With SOGGA, we obtain for orthorhombic Ba2Co2SiGe (#74) (remark: doubtful: it includes the strain energy of another functional's geometry) a formation energy of -0.5 eV per atom.
Calculations on a neutral Cr vacancy defect (next to 3 Cr, 5 Mo and 6 W) in trigonal WMoCr (#156) (36-atom cell, from the pure elements) with r²SCAN+rVV10 (remark: doubtful: it includes the strain energy of another functional's geometry) yield a formation energy of 2.9 eV.
Calculations on monoclinic Li2CdSiSe2STe (#8) with HSE06 (remark: doubtful: it includes the strain energy of another functional's geometry) yield an energy of mixing from Li2CdSiSe3Te and Li2CdSiS3Te in the Cm structure of -3.308 meV/atom.
Calculations on the (110) surface of LaCoPdSb2 (P4/nmm) (9.0 Å film) with HSE06 yield a work function of 4.2 eV.
With r2SCAN, we obtain for monoclinic MgAuBiTe3 (#11) a lattice constant a of 8.683 Å, a lattice constant b of 4.426 Å and a lattice constant c of 9.603 Å.
With r²SCAN+D3(BJ), we obtain for Pt2SeS3 (P-3m1) a density of 8.128 g/cm³, a mean distance to the nearest neighbour of 2.406 Å, a lattice constant a of 7.178 Å, a lattice constant c of 5.176 Å, a mean distance from Se to its 3 nearest neighbours of 2.507 Å and a mean distance from S to its 3 nearest neighbours of 2.389 Å.
Calculations on tetragonal MgSc3Ir2 (110) (#123) (4.4 Å film) with PBEsol yield a density of states within about 0.2 eV of the Fermi level of 0.920 states/eV per atom.
Calculations on Re incorporated on the Ge sublattice in L12 Fe3Ge (1 in 8) with PBEsol+DMFT yield a largest lasting moment of a d shell in the paramagnet of 1.784 μB and a largest instantaneous moment of a d shell of 2.319 μB.
Calculations on S incorporated on the Se sublattice (5-fold site) in orthorhombic SrLuCuSe3 (#63) (1 in 18) with PBEsol yield a theoretical widest gap near the Fermi level of 0.932 eV and a theoretical gap between filled and empty levels of 0.932 eV.
With PBEsol, we obtain for Mg incorporated on the Pt sublattice in L12-ordered CoPt3 (1 in 24) (remark: doubtful) a net spin moment of the cell of 21 μB.
With MACE-MPA-0 (machine-learned potential), we obtain for a neutral O self-interstitial in monoclinic SrPO3F (#14) (24-atom cell, from the pure elements) a formation energy of 2.1 eV.
Calculations on orthorhombic ScPdCu (#63) with MACE-MPA-0 (machine-learned potential) yield a shear modulus (Hill average) of 37.75 GPa, a Young's modulus (Hill average) of 100.5 GPa, a Poisson's ratio (Hill average) of 0.331, a longitudinal speed of sound in a polycrystal of 4.575 km/s, a transverse speed of sound in a polycrystal of 2.301 km/s and an elastic Debye temperature of 300.6 K.
With PBEsol, we obtain for cubic TiFeCuAl (#216) (remark: without LO-TO splitting) a highest zone-center phonon of 325 cm⁻¹.
Calculations on Na incorporated on the K sublattice in orthorhombic K2SiP2 (#72) (1 in 12) with LDA yield a theoretical widest gap near the Fermi level of 0.959 eV and a theoretical gap between filled and empty levels of 0.959 eV.
With rev-vdW-DF2, we obtain for trigonal Hf6InGaN (#156) (remark: doubtful: it includes the strain energy of another functional's geometry) an energy of mixing from Hf6In2N and Hf6Ga2N in the P-3m1 structure of 9.566 meV/atom.
Calculations on Ge incorporated on the Si sublattice in trigonal Co2AlSi2 (#164) (1 in 18) with HSE06 yield a density of states within about 0.4 eV of the Fermi level of 0.236 states/eV per atom.
Calculations on orthorhombic CaInClBr2 (110) (#63) (12.2 Å film) with PET-OMAD-S (machine-learned potential) yield a surface energy of 0.3 J/m².
Calculations on rhombohedral MoW3Cr9 (#160) with r2SCAN yield a theoretical band gap of 0.0 eV.
Calculations on tetragonal ZnAl (110) (#123) (9.9 Å film) with SevenNet-l3i5 (machine-learned potential) yield a surface energy of 0.7 J/m².
Calculations on Sb incorporated on the Sn sublattice in a sheet of ordered Sn0.5Ge0.5Se2 (1 in 4) with revTPSS (remark: doubtful: it includes the strain energy of another functional's geometry) yield a substitution energy of 0.6 eV.
Calculations on Ge incorporated on the Si sublattice in orthorhombic HfTa2WSi2 (#42) (1 in 12) with r2SCAN yield a density of states within about 0.4 eV of the Fermi level of 0.560 states/eV per atom.
With rVV10, we obtain for a neutral Br vacancy defect in monoclinic CoTeBr (#8) (36-atom cell) (remark: doubtful: it relaxed to a cell whose proportions differ from the given one's by over 8%) a net spin moment of the cell of 1 μB and a largest spin moment on one atom of 0.335 μB.
With HSE06, we obtain for trigonal Mg6IrPd2 (#164) a density of states within about 0.2 eV of the Fermi level of 0.304 states/eV per atom.
Calculations on rhombohedral Sc4RhInGa2 (10-10) (#166) (6.8 Å film) with HSE06 yield a theoretical band gap of 0.0 eV.